Calculated properties

formula, method, remark, result
Cu2WS4/GaS bilayer, r2SCAN+rVV10 with HSE06 band edges, this method failed a lab check: barrier for holes, E_v(GaS) - E_v(Cu2WS4) -0.498 eV
GaN (000-1) contacted by Ni2B, r²SCAN, -, interface energy 2.00 J/m^2
amorphous Ti0.6Ca0.4O1.6 on monolayer MoS2, dielectric-dependent PBE0, a learned potential made the glass; this method failed its lab check, theoretical E_g of the dielectric 5.488 eV
R-3m RbTbSe2(10-14) on P21/c ZrO2(110), r2SCAN+rVV10, -, work of interfacial separation 0.71 J/m^2; shortest interatomic distance across the interface 2.23 Å; dipole-induced potential shift at the interface 0.05 eV
SnSe2/ZrSe3 bilayer, r2SCAN+rVV10 with HSE06 band edges, -, E_c(SnSe2) - E_c(ZrSe3) -0.442 eV
SrCaGe (101) (Pnma)/Ca2ZnN2 (110) (I4/mmm) junction, r2SCAN+rVV10, -, work of interfacial separation 1.18 J/m^2; shortest interatomic distance across the interface 2.08 Å; dipole-induced potential shift at the interface -0.73 eV
RuAl (110)/single-layer TiS3 junction, r2SCAN+rVV10, the sheet didn't stay whole, W_ad (unrelaxed) 3.044 J/m^2; interfacial spacing 2.061 Å; work function Φ of the contact 4.835 eV; change in vacuum level upon adsorption of the 2D material 0.050 eV
PtSeTe/PdSe2 bilayer, r2SCAN+rVV10, -, interlayer binding energy 15.92 meV/Å^2; interlayer spacing 3.42 Å; interface dipole (ID) -0.128 eV